DFT results

InGaZnO4 quenched into the amorphous state at 270 K ps⁻¹, In atom (bonded to 6 O at 2.13 to 2.24 Å), melt-quench model no. 4, without defects; HSE06 on r2SCAN geometries (remark: such values missed their lab check, which had only other elements; a learned potential made the glass); ¹¹⁵In quadrupolar coupling constant C_Q: -156 MHz